DFT results

Mg2Si2AsP3 [C2]; GW (G0W0@r2SCAN); calculated minimum direct band gap: 2.28 eV; QP renormalization factor Z_VBM: 0.77; spectral weight of the quasiparticle peak at the CBM: 0.79; calculated Eg^SOC: 2.27 eV; calculated Eg^dir (with SOC): 2.27 eV
Hg2Mn2SF6 [Fd-3m]; r2SCAN+U; Pugh ratio (K/G): 3.68; compressional wave velocity: 4.32 km s⁻¹; shear-wave speed cs: 1.93 km s⁻¹; Debye velocity: 2.18 km s⁻¹; Debye temp.: 262 K; minimum lattice thermal conductivity: 0.74 W/m-K
triclinic BaCu2(PO4)2 [P-1, no. 2]; r2SCAN; C24: -16.4 GPa; C25: 3.5 GPa; C26: 18.4 GPa; C34: -6.0 GPa; C35: 12.4 GPa; C36: 8.5 GPa
monoclinic FrIn(SO4)2 [C2/m, no. 12]; r2SCAN + spin-orbit coupling; hole-band spin splitting: 0.00 meV; coefficient α of the SOC-induced valence-band spin splitting: 0.00 eV Å; spin-orbit-induced spin splitting in the conduction band: 0.00 meV; spin-splitting coefficient αCB: 0.00 eV Å